First-principles data

Formula & Space group & Method & Remark & Hole mass (harmonic mean over directions) [m_e] \\
\hline
Ga5AlAs6 & P3m1, no. 156 & GLLB-SC & - & 0.096 \\
ScBiFe2O6 & R3, no. 146 & DFT-PBE & doubtful & 1.451 \\